Simulation summary

r2SCAN+U+rVV10 run on monoclinic Gd2MoO6 finished: density = 7.17 g/cm3, formation energy with respect to competing phases = -58 meV per atom
optB86b-vdW run on CaPtIn2 [Cmcm] finished: E_form = -0.7 eV atom⁻¹
DFT (r2SCAN) run on SrCaLaBiO6 [Pc] finished: E_form = -2.6 eV atom⁻¹
Slack's formula on r2SCAN+rVV10's elastic constants run on CuMg2InS4 [Pmn21] finished: κL (Slack, 300 K) = 1.2 W m⁻¹ K⁻¹
DFT (r2SCAN) run on K2TeO3 (potassium tellurite) [P-3], gap: HSE06, wavelength: 589, thickness: 500 finished: calculated EP at the smallest direct gap = 0.75 eV
DFT (r2SCAN) run on BaCa2(AsO4)2 [R-3] finished: κph,a (300 K, r2SCAN BTE) = 1.88 W m⁻¹ K⁻¹, κ_lat,b (300 K, BTE, r2SCAN) = 1.88 W m⁻¹ K⁻¹, phonon thermal conductivity along the c axis at 300 K from r2SCAN Boltzmann transport calculations = 2.21 W m⁻¹ K⁻¹, r2SCAN BTE mean free path Λ50 at 50% thermal conductivity accumulation at 300 K = 6.9 nm, average lattice thermal conductivity κL at 300 K without isotope scattering (Boltzmann transport equation, r2SCAN) = 2.00 W m⁻¹ K⁻¹, four-phonon scattering rate of heat-carrying phonons normalized to their total rate at 300 K (Boltzmann equation, r2SCAN functional) = 13.4 %
a fit to the RPA's screening (on r2SCAN's bands) run on Ca2CdSeS2 [Cmcm] finished: range-separation parameter μ = 1.20 Å⁻¹
DFT (r2SCAN) run on Hf6CN2 [P-31m] finished: B0 = 169 GPa
r2SCAN, of the electrons alone, at long wavelengths run on tetragonal TlInTe2 [I4/mcm] finished: Δn = 0.189, real part of the refractive index = 3.349
r2SCAN0 run on K2HfF6 (potassium fluorohafnate) [P-3m1] finished: calculated min. direct gap = 10.84 eV, density = 4.40 g/cm3, formation energy with respect to competing phases = 33 meV per atom; vs experimental value: K2HfF6 (C2/c): density = 4.76 g/cm³
DFT (r2SCAN) run on LaGa2 [P6/mmm] finished: plasma frequency anisotropy ωp,mid/ωp,max along the principal axes = 1, integrated solar absorptance A_sol of an optically flat surface = 51 %, visible light transmittance of a film 200 nm thick = 0.00 %, Q_LSP (−ε′/ε″) at 555 nm = 0.00, optical reflectivity at a wavelength of 555 nm = 43 %, variation of reflectance R with polarisation at 555 nm = 7 points
Boltzmann equation in r2SCAN+U run on NiMnO2F2 [P2/c] finished: κC/(κP + κC) at T = 300 K (r2SCAN+U phonon BTE) = 1.85 %, average frequency-normalised phonon broadening at 300 K from r2SCAN+U Boltzmann transport calculations = 0.83 %
r2SCANh run on SmSbO4 (samarium orthoantimonate) [P21/c] finished: atomic volume = 13 Å³/atom
DFT (r2SCAN) run on TiSn2 [Fddd] finished: E_form = -0.2 eV atom⁻¹
Boltzmann equation in the hybrid HSE06 run on TmCuTe2 [P3m1] finished: HSE06 coherence fraction κC/(κP + κC) at 300 K = 3.03 %, κL,max/κL,min at 300 K (HSE06, BTE) = 1.25, smallest eigenvalue of κ_lat (HSE06, phonon BTE, T = 300 K) = 2.34 W m⁻¹ K⁻¹, mean relative phonon linewidth at 300 K (HSE06) = 2.9 %, average lattice thermal conductivity at 300 K from the Boltzmann transport equation (HSE06) = 2.73 W m⁻¹ K⁻¹
hybrid DFT (HSE06) run on LiSn3AsTe5 [R3m] finished: calculated energy band gap = 0.0 eV